DFT results

- Mo (space group Im3̄m, no. 229), self-supporting film (orientation (100), thickness 1.1 nm), 7-atomic-layer slab, ordered F adsorption on the top side at a coverage of 10.1 × 10¹⁴ atoms/cm², conduction along [011] at 300 K: RPBE on rescaled r2SCAN geometries (remark: not checked against measurements) ballistic-limit G/W (chemical potential shift Δμ = -0.2 eV) 11.9 G₀/nm, ballistic-limit G/W (chemical potential shift Δμ = -0.1 eV) 11.5 G₀/nm, ballistic-limit G/W (chemical potential shift Δμ = +0.1 eV) 12.1 G₀/nm, ballistic-limit G/W (chemical potential shift Δμ = +0.2 eV) 12.4 G₀/nm
- TiN (space group Fm-3m), free-standing 1.06 nm thick (100) film, 5 atomic layers, 300 K, current along [011]: r2SCAN (remark: not checked against measurements) width-normalized ballistic conductance 17.5 G₀/nm, area-normalized ballistic conductance 1.28 ×10¹⁵ S/m², per-area ballistic conductance ratio (G/A)/(G/A)_bulk 1.02, CRTA conductivity divided by the bulk value at identical τ 0.958
- Ta (space group Im-3m), free-standing 3.04 nm thick (110) film, 13 atomic layers, 300 K, current along [1-1-1]: PBEsol on rescaled r2SCAN geometries (remark: not checked against measurements; a lower magnetic state may have been missed) ballistic-limit G/W (chemical potential shift Δμ = -0.2 eV) 62.6 G₀/nm, ballistic-limit G/W (chemical potential shift Δμ = -0.1 eV) 59.8 G₀/nm, ballistic-limit G/W (chemical potential shift Δμ = +0.1 eV) 53.4 G₀/nm, ballistic-limit G/W (chemical potential shift Δμ = +0.2 eV) 51.0 G₀/nm
- NiSi₂ (space group Fm3̄m, no. 225), self-supporting film (orientation (100), thickness 0.72 nm), 5 atomic layers, Si-terminated on both sides, T = 300 K, transport along [011]: RPBE on rescaled r2SCAN geometries (remark: not checked against measurements) ballistic-limit G/W (chemical potential shift Δμ = -0.2 eV) 9.18 G₀/nm, ballistic-limit G/W (chemical potential shift Δμ = -0.1 eV) 9.26 G₀/nm, ballistic-limit G/W (chemical potential shift Δμ = +0.1 eV) 9.24 G₀/nm, ballistic-limit G/W (chemical potential shift Δμ = +0.2 eV) 9.51 G₀/nm